Calculated properties

- AlRhSc4 [No. 216]: DFT (r2SCAN) 450 nm reflectance 50 %, 550 nm reflectance 57 %, 633 nm reflectance 53 %, 650 nm reflectance 52 %
- AlMn5Ti4 [No. 123]: DFT (r2SCAN) 450 nm reflectance 46 %, 550 nm reflectance 44 %, 633 nm reflectance 47 %, 650 nm reflectance 48 %
- Zn4Au3MgSr2 [No. 115]: DFT (r2SCAN) 450 nm reflectance 66 %, 550 nm reflectance 73 %, 633 nm reflectance 74 %, 650 nm reflectance 73 %
- Ga7InAu3 [No. 167]: DFT (r2SCAN) 450 nm reflectance 74 %, 550 nm reflectance 76 %, 633 nm reflectance 77 %, 650 nm reflectance 77 %
- Ag6BO8S [No. 141]: DFT (r2SCAN) 450 nm reflectance 20 %, 550 nm reflectance 16 %, 633 nm reflectance 15 %, 650 nm reflectance 15 %
- Sn3AuNi4La2 [No. 115]: DFT (r2SCAN) 450 nm reflectance 42 %, 550 nm reflectance 47 %, 633 nm reflectance 56 %, 650 nm reflectance 57 %
- TaWTe4 [Pmn21]: r2SCAN+rVV10 450 nm reflectance 37 %, 550 nm reflectance 34 %, 633 nm reflectance 37 %, 650 nm reflectance 37 %
- Al4NiCa2Si2 [No. 139]: DFT (r2SCAN) 450 nm reflectance 51 %, 550 nm reflectance 49 %, 633 nm reflectance 48 %, 650 nm reflectance 48 %
- Sn3Sr2 [No. 127]: DFT (r2SCAN) 450 nm reflectance 41 %, 550 nm reflectance 55 %, 633 nm reflectance 57 %, 650 nm reflectance 57 %
- NbMo2Si6 [C222]: DFT (r2SCAN) 450 nm reflectance 51 %, 550 nm reflectance 53 %, 633 nm reflectance 52 %, 650 nm reflectance 52 %
- Hf2MgSc2 [No. 164]: DFT (r2SCAN) 450 nm reflectance 60 %, 550 nm reflectance 54 %, 633 nm reflectance 55 %, 650 nm reflectance 54 %
- GaIr4Sc3 [No. 166]: DFT (r2SCAN) 450 nm reflectance 40 %, 550 nm reflectance 50 %, 633 nm reflectance 55 %, 650 nm reflectance 55 %
- Au2Cu2Pd [No. 36]: DFT (r2SCAN) 450 nm reflectance 54 %, 550 nm reflectance 60 %, 633 nm reflectance 63 %, 650 nm reflectance 63 %
- SnMg4Sb [No. 123]: DFT (r2SCAN) 450 nm reflectance 51 %, 550 nm reflectance 41 %, 633 nm reflectance 30 %, 650 nm reflectance 27 %
- PtRh2Sr6 [No. 162]: DFT (r2SCAN) 450 nm reflectance 40 %, 550 nm reflectance 44 %, 633 nm reflectance 51 %, 650 nm reflectance 52 %
- Ti3Fe4Al [P4/mmm]: DFT (r2SCAN) 450 nm reflectance 59 %, 550 nm reflectance 57 %, 633 nm reflectance 55 %, 650 nm reflectance 56 %